Calculated properties

| crystal | symmetry | case | measured | functional | V0 (RPBE) [Å^3/atom] | formation energy computed using the RPBE functional [eV atom⁻¹] |
|---|---|---|---|---|---|---|
| cubic Sc6Rh8Pt8Si7 | No. 225 | compare: elements | - | RPBE | 15.77 | -1.007 |
| CdI2-type PtO2 | - | compare: structure | PtO2 (phase not stated): formation enthalpy -134 kJ/mol, or -0.464 eV/atom (298 K) | RPBE | 16.50 | -0.368 |